Computed values

HSE06 on r2SCAN geometries predicts that a Zn atom (bonded to 4 O; 3.70 Å from the defect) at interstitial H (charge -1; as a hydroxyl; nearest metals Ga at 2.5 Å, Zn at 2.5 Å, Ga at 2.9 Å, Zn at 2.9 Å and Zn at 3.2 Å) in InGaZnO4 (amorphous, low density, 4.75 g/cm³) (remark: such values missed their lab check; a learned potential made the glass; metals trap two of the electrons, and in HSE06 such forms are almost never as stable as charge +1; includes a lasting rearrangement of the glass) has a ⁶⁷Zn NQCC (C_Q) of 37.3 MHz.